Simulation summary

hydroxylated α-cristobalite SiO$_{2}$(101) with 4.9 single silanols per nm², reaction O-Sb(OEt)2* + Se(SiMe3)2 → O-Sb(OEt)(Se(SiMe3))* + SiMe3(OEt) (ligand swap with a co-reactant; following O-H* + Sb(OEt)3 → O-Sb(OEt)2* + EtOH; the grafted Sb is bonded to one O of the surface), 1.63 nm² simulation cell
functional: r2SCAN+rVV10
Bader charge of the reacting Sb atom at the transition state: 1.85 e
Bader charge of the reacting O atom at the transition state: -1.30 e
Bader charge of the reacting Se atom at the transition state: -1.10 e
Bader charge of the reacting Si atom at the transition state: 2.84 e